DFT results

CuAu-ordered GaInP2 by ensemble Monte Carlo (on r2SCAN's valleys corrected by HSE06) -> electron velocity roll-off from the peak field Ep to 2E_p 10 %, peak drift velocity vp of electrons 1.82 10⁷ cm/s, field required for 90% of maximum electron velocity 8.9 kV/cm, Monte Carlo electron mobility along the field 3500 cm2/V·s, ensemble-averaged electron energy at a field strength of 20 kV/cm 0.225 eV, mean electron velocity over the first 50 nm of travel (E = 20 kV/cm) 1.79 10⁷ cm/s